First-principles data

r2SCAN+D4 gives Ca2Al3InO8 (Pm) (remark: doubtful: it includes the strain energy of another functional's geometry) an energy of mixing from CaAl2O4 and CaIn2O4 in the P21/m structure of 51.65 meV/atom.